When Ga3Ni5 (Cmmm) is calculated with PBEsol, the density of states within about 0.2 eV of the Fermi level is 0.498 states/eV per atom.
When ZrGe2 (P4/nmm) is calculated with PBEsol, the density of states within about 0.2 eV of the Fermi level is 0.839 states/eV per atom and the energy relative to the P6222 structure is 183.0 meV/atom.
When Ba3Ga4Ge2 (C2/m) (+1.5% biaxial strain in the (001) plane) is calculated with r2SCAN+D3(BJ), the density of states within about 0.2 eV of the Fermi level is 0.382 states/eV per atom.
When Sn3Co2 (R-3c) is calculated with BEEF-vdW, the density of states within about 0.2 eV of the Fermi level is 0.868 states/eV per atom.
We ran vdW-DF-C09 on SnNiPd2 (P4/nmm) and found that its density of states within about 0.2 eV of the Fermi level is 0.444 states/eV per atom.
When CoRuSc4 (I422) is calculated with PBEsol, the density of states within about 0.2 eV of the Fermi level is 1.050 states/eV per atom.
We ran PBEsol on WNbGe2Si2 (C2/m) (+1.6% biaxial strain parallel to (001)) and found that its density of states within about 0.2 eV of the Fermi level is 0.256 states/eV per atom, its energy relative to the unstrained cell is 8.849 meV/atom and its mean in-plane stress, positive in tension is 6.133 GPa.
We ran r2SCAN+rVV10 on CdI2-type HfTe2 (uniaxial [11-20] strain of +0.8%) and found that its density of states within about 0.2 eV of the Fermi level is 0.157 states/eV per atom and its mean Fermi velocity is 3.568 10⁵ m/s.
We ran MVS on ordered AlP0.2As0.8 (R-3m) (uniaxial [0001] strain of +3.6%) and found that its density of states within about 0.2 eV of the Fermi level is 0.252 states/eV per atom.
When CuZnPt2Mn4 (C222) is calculated with r2SCAN, the density of states within about 0.2 eV of the Fermi level is 0.318 states/eV per atom and the largest spin moment on one atom is 4.005 μB.
We ran AM05+SOC on HgNiPt4 (P4/mmm) (at the lattice parameters of Pt4NiZn) and found that its density of states within about 0.2 eV of the Fermi level is 1.054 states/eV per atom, its largest spin moment on one atom is 0.363 μB and its largest orbital moment on one atom, in size is 0.029 μB.
When PdY (Cmcm) (at the lattice parameters of YCu) is calculated with LDA (VWN), the density of states within about 0.2 eV of the Fermi level is 0.652 states/eV per atom and the mean Fermi velocity is 4.910 10⁵ m/s.